DFT results

| compound | theory | remark | hole barrier from the lower sheet into the upper [eV] |
|---|---|---|---|
| BiITe on BiI3 | r2SCAN+rVV10 with HSE06 band edges | this method failed a lab check: barrier for holes | -1.019 |
| MoSe$_{2}$/phosphorene bilayer | r2SCAN+rVV10 with HSE06 band edges | this method failed a lab check: barrier for holes | 0.238 |